At the r2SCAN on r2SCAN+rVV10 geometries level, a C atom (in C8H25HfN4; bonded to 3 H and N; C-N 1.47 Å; one of 2 alike) of reacted Hf(NMe2)4 (turned into C8H25HfN4 (with H from the slab, on Hf and O)) on surface-hydroxylated m-HfO2(001) (7.6 OH_br/nm²) (coverage 0.95 per nm²) (remark: other products may be lower) shows a Bader charge of C (ground state) of 0.37 e, a Bader charge of C (with the core hole, counting its charge) of -0.82 e and an adsorbate's gain of Bader electrons with the core hole (which overstates the charge transfer) of 0.14.

At the HSE level, a •C≡Si3 center with F added close to the interface of Al2O3 with (0001)-oriented 4H-SiC (1.1 Å into the 4H-SiC from interface 2, the C face, (000-1), of 4H-SiC against Al2O3) (remark: one site in one model; the site was built around H, so may be tight; a lower structure may be missing; the passivant also bonds to other atoms; not checked against measurements) shows a binding energy (positive if bound) relative to interstitial F 4.8 Å into the 4H-SiC (Fermi level at the VBM of 4H-SiC) of 3.40 eV.

At the DD-r2SCAN level, a substitutional As impurity at the N site (AsN) in beta-Si3N4 (on the N site with 3 Si neighbours at a mean 1.74 Å, net spin 0 μB at charge 0 and 1 μB at charge -1) (remark: one charge is never the lowest (negative U); such values missed their lab check) shows a relaxation energy (charge 0, from the geometry of charge -1) of 1.99 eV, a Huang Rhys factor (charge 0, from the geometry of charge -1) of 40, an effective phonon energy (charge 0, along the 0/-1 configuration coordinate) of 46 meV, an effective phonon energy (charge -1, along the 0/-1 configuration coordinate) of 48 meV and an emission width at 0 K (hole capture at charge -1) of 0.77 eV.

According to r2SCAN+rVV10, the reaction O-H* + HfCp(NMe2)3 → O-Hf(C5H5)(NMe2)2* + HNMe2 (HfCp(NMe2)3 = (cyclopentadienyl)tris(dimethylamido)hafnium) at a full inhibitor layer of 2,2,6,6-tetramethyl-3,5-heptanedione (enol) (bound by Hthd + OH* → C11H19O2* + H2O; 1.4 per nm²), less one molecule per cell, on amorphous SiO2 surface bearing 4.1 OH groups per nm² (1.45 nm² cell) (remark: not checked against measurements; from a constrained structure, not a true saddle; one patch of a glass that a learned potential made; the slab has a lower form) has a transition-state energy (relative to the separated reactants) of -1.11 eV and a shift of the transition-state energy by the inhibitor (inhibited less uninhibited surface, each at its best site) of 0.48 eV.

According to optB88-vdW//rev-vdW-DF2, the dissociation of adsorbed CH2C(CH)CH2O into adsorbed CH2C(C)CH2O and H on Ru(10-15) (remark: the same calculation in rev-vdW-DF2 missed its lab check) has an activation barrier from the adsorbed reactant of 0.14 eV.

According to r²SCAN, a Ga dangling bond (backed by three As) near the interface of HfO2 on GaAs(110) (1.0 Å into the GaAs from interface 1, the upper (110) face of GaAs against HfO2, total charge 0, reaction: Ga• + H2 → Ga-H + H) (remark: one path at one site in one model; the H2 is bound to the site; the released atom ends up bonded, not free; the products have a lower arrangement; not checked against measurements) has a reverse barrier of 0.41 eV and a reaction energy (final less initial state) of 0.31 eV.

At the GGA-PBEsol level, Rh_2 cluster on monolayer WS2 (unreacted with the surface) (remark: the same calculation in r2SCAN+rVV10 missed its lab check) shows an energy of the heaped or upright form less the flat-lying form of 1.90 eV.

According to r²SCAN, an O atom (bonded to 2 In, 1 Ga and 1 Zn; 3.13 Å from the defect) at an O vacancy holding two H (charge 0; as two H on metals; the missing O was bonded to 1 In, 1 Ga and 2 Zn; nearest metals In at 1.9 Å, Ga at 2.0 Å, Zn at 2.1 Å, Zn at 2.2 Å and Zn at 3.6 Å) in amorphous In-Ga-Zn-O (In:Ga:Zn = 2:1:1) (remark: not checked against measurements; a learned potential made the glass; with the core hole its sign may differ) has an initial-state O 1s binding-energy shift (relative to its element's mean in the defect-free film) of 0.37 eV and an initial-state O 1s binding-energy shift (relative to the same atom without the defect) of 0.00 eV.

At the HSE06 on r2SCAN geometries level, a Ga atom (bonded to 5 O; 3.68 Å from the defect) at interstitial H (charge -1; as a hydroxyl; nearest metals Ga at 2.5 Å, In at 2.6 Å, Ga at 2.8 Å, In at 3.2 Å and In at 3.3 Å) in amorphous indium gallium oxide with an atomic In:Ga ratio of 1:1 (remark: such values missed their lab check; a learned potential made the glass; metals trap two of the electrons, and in HSE06 such forms are almost never as stable as charge +1) shows a quadrupole coupling C_Q of ⁷¹Ga of 17.3 MHz.

At the r²SCAN level, 1/6[11-2](111) slip in cubic Ni3Ga (Pm-3m, #221) (between atomic planes 2.04 Å apart) shows a slip vector length of 1.443 Å.

According to r2SCAN ΔSCF on r2SCAN+rVV10 geometries, a C atom (in C6H6N; bonded to H and 2 C; one of 5 alike) of the adsorbed product of the step OH* + aniline → NHPh* + H2O on hydroxylated α-Al2O3(0001), with 15.3 bridging OH per nm² (coverage 0.73 per nm²) (remark: the product may have lower forms) has a core-level C 1s binding energy (from the vacuum level of the adsorbate-free surface, calibrated to one measured line) of 288.36 eV.

According to scalar-relativistic MP2, an isolated Ti⁰–Pb⁰ atom pair (lowest electronic state found, relative to the separate atoms) (remark: not checked against measurements; lacks spin-orbit coupling, which matters here) has an interaction energy (1.8 Å apart) of 5.888 eV, an interaction energy (2 Å apart) of 0.889 eV and an interaction energy (2.2 Å apart) of 0.066 eV.